Simulation summary

Crystal; Functional; Remark; Defect segregation energy, E_seg, from the TiN bulk to the boundary (negative for attraction) [eV]
diffusion of the N vacancy along the Σ5 (210)[001] symmetric tilt grain boundary in rock-salt TiN; r2SCAN; not checked against measurements; -0.01